MgZr2Cu in P4/mmm, no. 123, (001)-oriented surface / the study of adsorption in HSE06+D4 (starting from r2SCAN's structures) / ΔE_ads of H (HSE06-D4) -1.01 eV / ΔE_ads of S (HSE06-D4) -4.41 eV / HSE06+D4 adsorption energy difference (H minus S) 3.40 eV
BaAu2GeSe4 in I222, no. 23 / HSE06 / average volume per atom 28.8 A^3/atom
TiFe5 in Cmmm, no. 65, (131)-oriented surface / r²SCAN / WF 4.74 eV
β-Mg2P2O7 in C2/m / r2SCAN+rVV10 / calculated energy gap 6.31 eV
Zr4PdSi in P4/mcc / r²SCAN / shear modulus μ 51 GPa / Young modulus 136 GPa
Co19Si8B4 in C2, no. 5 / r²SCAN / bulk modulus B 235 GPa
Zr3P in P4_2/n, no. 86, (120)-oriented surface / PBEsol / surface energy σ 1.98 J m-2
K3I2Br in P-3m1, no. 164 / r²SCAN / average volume per atom 41.6 A^3/atom
Be7ZnSn8Sb16 in I-4 / HSEsol / total magnetic moment per atom 0.00 Bohr magnetons per atom
CeMnSi in P4/nmm, no. 129 / r²SCAN / volumetric mass density 5.88 g/cm³ / signed distance to the hull of all other phases (positive above) -59 meV per atom / cohesion energy 4.55 eV/atom / D(EF) 0.36 per eV per atom
Cu7Si in P-6m2, no. 187 / r²SCAN / bulk modulus B 167 GPa
CaNi2F6 in Pbcn, no. 60 / r²SCAN / shear modulus μ 38 GPa / Young modulus 100 GPa
ZrTi2Ga4 in I4/mmm / r²SCAN / bulk modulus B 124 GPa
Cu2CdSiSe3S in Pmn2_1, no. 31 / r2SCAN+rVV10 / calculated energy gap 1.03 eV
LiBaN in P4_2/mmc, no. 131 / r²SCAN / average volume per atom 20.6 A^3/atom
Ti4PdCu in Cmmm, no. 65 / r²SCAN / formation energy from the elements -0.28 eV/atom